First-principles data

Q: What does LDA give for tetragonal Ge₃C (P4̄m2, tetragonal)?
A: The Debye temperature from elastic constants is 446.1 K.

Task: estimate the PET-OMat-S (machine-learned potential) result for moissanite-6H (silicon carbide) (-1.2% biaxial strain in the (11-20) plane).
Answer: strain-induced change in total energy 5.194 meV atom⁻¹ and average of the two in-plane principal stresses (tension taken as positive) -6.659 GPa